First-principles data

crystal, space group, theory, result
orthorhombic ordered Sr0.5Ca0.5Al, Amm2, DFT-r2SCAN, mean Bader charge on strontium atoms 1.29 e; mean Bader charge on calcium atoms 1.33 e; mean Bader charge on aluminum atoms -1.31 e
monoclinic AtBrIn, Cm, r2SCAN+rVV10, shortest In–Br distance 2.55 Å; shortest In–At distance 2.80 Å
monoclinic C12H9Cl2N5OZn2, C2/c, r2SCAN+rVV10, electron density-of-states effective mass 8.7 m_e; N_C (300 K) 6.4e+20 cm^-3; energy distance from the lowest conduction band to the next 0.00 eV; effective mass of holes 5.8 m_e; m_h* (DOS) 8.7 m_e; VB effective density of states at 300 K 6.5e+20 cm^-3
hexagonal ScPO4 (scandium phosphate), P6_422, DFT-r2SCAN, electron density-of-states effective mass 3.1 m_e; N_C (300 K) 1.4e+20 cm^-3; energy distance from the lowest conduction band to the next 0.01 eV; effective mass of holes 5.1 m_e; m_h* (DOS) 9.5 m_e; VB effective density of states at 300 K 7.3e+20 cm^-3
hexagonal Al5C3N, P6_3mc, DFT-r2SCAN, VB1–VB2 splitting 0.00 eV
cubic In3Zr, Pm-3m, DFT-r2SCAN, unscreened plasma frequency 6.60 eV; Fermi-surface rms average of v_F 8.96 ×10⁵ m/s; ρ_0 × λ 10.8 ×10⁻¹⁶ Ω m²
orthorhombic La2Pt8Sb, Amm2, DFT-r2SCAN, heat of formation -0.9 eV/atom
tetragonal AsLaOZr, P4/nmm, DFT-r2SCAN, volume-normalised absorption cross-section of a small spherical particle in water over 400–700 nm 9.4 μm²/μm³; volume-normalised absorption cross-section of a small spherical particle in water over 700–1350 nm 12 μm²/μm³